Compound & Symmetry & Case & Method & Remark & Result \\
\hline
Hf2N & Pnnm & - & r2SCAN & - & net magnetic moment μ 0.00 μB per atom \\
Ti$_{5}$Te$_{4}$ & I4/m, #87 & ISPIN = 1 & r2SCAN+rVV10 & - & G 37.3 GPa; Young's modulus (Y) 96 GPa \\
BiGaS$_{3}$ & P2$_{1}$/m, #11 & - & r2SCAN+rVV10 & - & mean atomic volume 25.7 Å^3/atom \\
cubic perovskite SrTiO$_{3}$(211) & - & - & r2SCAN & - & surface energy per unit area 1.24 J/m2 \\
Ba$_{2}$CoO$_{4}$ & Pnma, #62 & - & r2SCAN with the gap of HSE06, with independent particles & - & 365 nm k value of the film 0.19; real part of the film's complex refractive index at 365 nm 2.35 \\
BiAs3Te6 & R3m & gap: HSE06, wavelength: 193, thickness: 500 & r2SCAN with independent particles and HSE06's gap & - & spread of the absorption onset energy E$_{onset}$ between polarisations 0.01 eV; absorption coefficient at 193 nm 93.72 per μm; photovoltaic efficiency limit for an absorber thickness of 500 nm 10.2 %; IPA optical dielectric constant 61.69 \\
NiGe(BO$_{3}$)$_{2}$(10$\bar{1}$4) & R$\bar{3}$, #148 & - & r2SCAN+U & - & surface energy per unit area 0.97 J/m2 \\
CuAlSiSe4 & I-4 & - & TASK & - & excess of the minimum direct energy gap over E$_{g}$ (DFT, TASK functional) 0.16 eV \\
CuGa$_{3}$As$_{2}$Te$_{2}$ & P$\bar{4}$m2, #115 & - & r2SCAN+rVV10 & - & max. principal κ$_{L}$ (300 K, BTE, r2SCAN) 15.66 W/(m·K) \\
Zr3Hg & Pm-3n & (310) surface & r2SCAN & - & WF 3.63 eV \\
MgSn(BO$_{3}$)$_{2}$ & R$\bar{3}$, #148 & - & perturbation theory (r2SCAN) & - & electronic contribution to the dielectric constant as entered in AMSET 3.2 \\
TlTeS & P1 & - & HSE06 & - & calculated E$_{g}$ (direct) 1.30 eV \\
DyCd(110) & Pm$\bar{3}$m, #221 & - & r2SCAN & - & WF 3.70 eV \\
ThSi2 & P6/mmm & (10-11) surface & r2SCAN & - & WF 3.78 eV \\
SrMg$_{2}$Ga$_{2}$N$_{4}$ & Cm, #8 & - & r2SCANh & - & calculated bandgap energy 3.03 eV \\
Ti$_{3}$Al$_{2}$(10$\bar{1}$1) & R$\bar{3}$m, #166 & - & r2SCAN & - & WF 4.08 eV \\
Hf$_{3}$Co$_{8}$Ga & R3m, #160 & - & r2SCAN & - & net magnetic moment μ 0.77 μB per atom \\
Sr2GaTaO6 & I4/m & - & PBE0 & - & E$_{form}$ -2.88 eV atom⁻¹ \\
Sc$_{6}$CN$_{2}$ & C2/m, #12 & - & r2SCAN, for the best-conducting or the mean polarisation & above a zero of ε1 at 1.08 eV that is too damped to count & lowest plasmon excitation energy (polarization-averaged or polarized along the best-conducting direction) 12.52 eV \\
LiHf$_{3}$Si$_{3}$(20$\bar{1}$) & C2/m, #12 & - & r2SCAN & - & surface energy per unit area 1.41 J/m2 \\
BiMoO$_{4}$ & P$\bar{1}$, #2 & - & r2SCAN & - & bulk modulus B$_{0}$ 78 GPa \\
SiAsS & P-1 & - & HSE06 & - & calculated bandgap energy 1.93 eV \\
MgZn$_{2}$Te$_{3}$ & Cc, #9 & - & AMSET without the carriers' screening of phonons (r2SCAN's bands fitted to HSE06's, with spin-orbit coupling) & - & n-type Seebeck coefficient S (10¹⁹ cm⁻³, 900 K, AMSET) -212 uV/K; electron POP scattering rate at 900 K (undoped crystal) 83.9 per ps; Fröhlich scattering fraction for electrons in the impurity-free crystal at 900 K 92 % \\
Al3Ge & Pm-3m & - & isotropic Eliashberg theory in r2SCAN & - & isotropic Eliashberg T$_{c}$ (r2SCAN, SOC-corrected where applicable) 7.9 K \\
Sb$_{4}$Se$_{2}$S & R$\bar{3}$m, #166 & - & r2SCAN+D4, with independent particles & - & 193 nm k value of the film 1.68; real part of the film's complex refractive index at 193 nm 0.90 \\
ScGe$_{2}$ & Cmcm, #63 & - & linear response in r2SCAN & - & electron-phonon mass enhancement parameter λ at the r2SCAN level 0.50 \\
cubic EuF$_{2}$ & - & - & HSE06 & - & calculated E$_{g}$ (direct) 2.51 eV; calculated SOC-corrected band gap 2.40 eV \\
Ti$_{2}$SiC & P6$_{3}$/mmc, #194 & - & r2SCAN & - & G 129 GPa; Young's modulus (Y) 311 GPa \\
La2MgNiO6 & R-3 & - & r2SCAN+U & - & mean atomic volume 11.4 Å^3/atom \\
Ba4Zr3O10 & I4/mmm & - & r2SCAN, of the electrons alone, at long wavelengths & - & birefringence 0.011; optical refractive index 2.079 \\
Tl$_{2}$MnSnSe$_{4}$ & I$\bar{4}$2m, #121 & - & r2SCAN+rVV10 & - & mass density 6.85 g/cm3; ΔE vs. competing phases -6 meV per atom; cohesive energy per atom 3.41 eV atom⁻¹ \\
Hg$_{5}$Ga$_{2}$S$_{8}$ & I$\bar{4}$m2, #119 & - & AMSET (on r2SCAN's bands) & - & μ$_{e}$ in the photodiode 166.8 cm² V⁻¹ s⁻¹; hole mobility in the photodiode 7.5 cm² V⁻¹ s⁻¹ \\